Formula, Symmetry, Method, Remark, Result
Y3VAl12C12(0001) slab, P-3m1, r2SCAN, may be polar, surface energy 1.78 J/m2
Zr3Ti2Mn3, P6/mmm, r2SCAN, -, largest atomic moment 3.13 μB; magnetisation 0.07 T; size of the spin polarisation at Fermi level 9 %; lead of parallel spins over the best other order -150 meV per magnetic atom
K3Mn5Al2Ge2O18, P21, r²SCAN+rVV10, -, shear modulus 40 GPa; Young's modulus 101 GPa
Mn2Ni2H, Cmce, r2SCAN, -, largest atomic moment 3.37 μB; magnetisation 0.00 T; size of the spin polarisation at Fermi level 0.00 %; lead of parallel spins over the best other order -8 meV per magnetic atom
Nb2VO7, Cm, r²SCAN+U+rVV10, the magnetic order is undecided, largest atomic moment 0.77 μB; magnetisation 0.09 T; lead of parallel spins over the best other order 0.0 meV per magnetic atom
YBiHfO5, P21/c, r²SCAN+rVV10, -, formation energy -3.08 eV/atom
SrTiNb2N5, P21/m, r²SCAN+rVV10, -, density 5.50 g/cm³; energy above competing phases -22 meV/atom; cohesive energy 6.38 eV/atom; states at Fermi level 0.10 per eV per atom
BaCo3(P2O7)2, P21/c, r²SCAN+U, -, shear modulus 46 GPa; Young's modulus 119 GPa